Within DFT (LDA), the (110) CrTi2N3 surface in I4/mmm (4.2 Å thick film) is found to have a theoretical band gap Eg of 0.0 eV.